Q: What does r²SCAN give for Pd<sub>3</sub>Ge<sub>2</sub>O<sub>5</sub> [Cm]?
A: The computed energy gap is 0.0 eV.

Q: What does r2SCAN+rVV10 give for Mn<sub>2</sub>VTe<sub>5</sub> [C2/m]?
A: The formation enthalpy is -0.4 eV atom⁻¹.

Task: estimate the HSE06 result for CrMoO<sub>3</sub> [R-3].
Answer: computed minimum direct band gap 2.60 eV and crystal density 6.28 g/cm3

Task: estimate the r2SCAN+rVV10 result for HgBeO<sub>2</sub> [Pna2<sub>1</sub>].
Answer: magnetic moment per atom 0.0 Bohr magnetons per atom

Q: What does PBEsol give for VPdZn<sub>6</sub> [P4/mmm]?
A: The formation enthalpy is -0.1 eV atom⁻¹.

Task: estimate the r2SCAN+rVV10 result for YF<sub>3</sub> [P2<sub>1</sub>/m] (no spin).
Answer: crystal density 4.22 g/cm3 and cohesive energy 6.20 eV atom⁻¹
When YF3 (Pnma) is measured, the density is 5.069 g/cm³ and the cohesive energy is 6.14 eV per atom (heats of formation).

Task: estimate the r2SCAN+rVV10 result for B8 MgTe.
Answer: bulk modulus B<sub>0</sub> 52 GPa

Q: What does r2SCAN+rVV10 give for BiGaTiS5 [Pnma]?
A: The computed minimum direct band gap is 0.51 eV.

Q: What does r²SCAN give for Sc<sub>3</sub>VO [P4/mmm]?
A: The G is 58 GPa and the Young's modulus (Y) is 146 GPa.

Task: estimate the r²SCAN result for AcAuSn [F-43m].
Answer: bulk modulus B<sub>0</sub> 67 GPa

Q: What does r2SCAN+rVV10 give for BaMn2Te2S [Pmmn]?
A: The largest site-resolved magnetic moment is 3.99 μ_B, the J<sub>s</sub> is 0.00 T and the E(lowest non-FM order) − E(FM) is -196 meV per magnetic atom.

Q: What does r²SCAN give for SrTiC [C2/m]?
A: The mean atomic volume is 28 Å³ per atom.

Task: estimate the r²SCAN result for the (0001) surface plane of Co<sub>9</sub>Si [R-3m].
Answer: specific surface energy 2.5 J/m²

Task: estimate the PBEsol+DMFT at 600 K with a fixed double counting result for Co3Rh8Ga5 [Pm-3m] (double counting: fixed, kelvin: 600).
Answer: spectral weight on magnetic ions normalised to the total at the poorer edge of the DMFT energy gap, assigned 0 if there is no gap or a broad band sets it 0.00 %

Q: What does r2SCANh give for AgSbTeO6 [Imma]?
A: The magnetic moment per atom is 0.0 Bohr magnetons per atom.

Q: What does r2SCAN+rVV10 give for FeP<sub>3</sub>N<sub>6</sub> [Ibam]?
A: The largest site-resolved magnetic moment is 3.87 μ_B and the J<sub>s</sub> is 0.55 T.

Q: What does r2SCAN+rVV10 give for NbSeO4 [Pmm2]?
A: The formation enthalpy is -1.8 eV atom⁻¹.

Task: estimate the a test of r2SCAN+U's magnetic order (no splitting calculated) result for manganese cordierite Mn<sub>2</sub>Al<sub>4</sub>Si<sub>5</sub>O<sub>18</sub>.
Answer: mean AM spin splitting at the HSE06 level 0.000 eV

Q: What does r²SCAN give for the (110) surface of TiV2In [Fm-3m]?
A: The specific surface energy is 1.7 J/m².

Task: estimate the HSE06 result for La<sub>3</sub>Th<sub>3</sub>PaO<sub>13</sub> [R3m].
Answer: computed minimum direct band gap 4.38 eV

Task: estimate the DD-r2SCANH with spin-orbit coupling result for Lu2B4O9 [Pc].
Answer: computed energy gap 8.6 eV

Q: What does r2SCAN+U give for CoCrZrO<sub>5</sub> [P2<sub>1</sub>/c]?
A: The largest site-resolved magnetic moment is 2.41 μ_B, the J<sub>s</sub> is 0.00 T and the E(lowest non-FM order) − E(FM) is -1 meV per magnetic atom.

Q: What does r²SCAN give for Mo<sub>4</sub>NH<sub>2</sub> [Pbam]?
A: The computed energy gap is 0.0 eV.

Task: estimate the r2SCAN+U+rVV10 result for MnFe<sub>3</sub>In<sub>2</sub>O<sub>9</sub> [Cmcm].
Answer: crystal density 5.81 g/cm3 and E<sub>hull</sub> (compound itself excluded from the hull) 46 meV per atom

Task: estimate the r²SCAN result for Mg<sub>3</sub>IrO<sub>6</sub> [R-3].
Answer: bulk modulus B<sub>0</sub> 144 GPa

Q: What does r²SCAN give for Mo<sub>9</sub>Si [P-1]?
A: The magnetic moment per atom is 0.0 Bohr magnetons per atom.

Q: What does r2SCAN+rVV10 give for RbBeSb [P6<sub>3</sub>/mmc]?
A: The magnetic moment per atom is 0.0 Bohr magnetons per atom.

Task: estimate the r²SCAN result for Fe<sub>5</sub>CoGe<sub>2</sub> [Pn-3m].
Answer: crystal density 8.52 g/cm3, E<sub>hull</sub> (compound itself excluded from the hull) 50 meV per atom, cohesive energy 4.53 eV atom⁻¹ and total DOS at the Fermi energy 0.63 per eV per atom

Q: What does GW (G0W0@HSE06) give for Rb3S2F [P4/mmm]?
A: The computed energy gap is 4.1 eV.

Task: estimate the HSEsol result for Cs<sub>2</sub>TlNbSe<sub>4</sub> [P2<sub>1</sub>2<sub>1</sub>2<sub>1</sub>].
Answer: magnetic moment per atom 0.0 Bohr magnetons per atom

Task: estimate the r²SCAN result for Sr<sub>2</sub>Nb<sub>2</sub>O<sub>5</sub> [P-1].
Answer: computed minimum direct band gap 0.36 eV

Q: What does r²SCAN give for the (211) surface plane of cubic perovskite CsGeI<sub>3</sub>?
A: The ionization potential is 5.3 eV.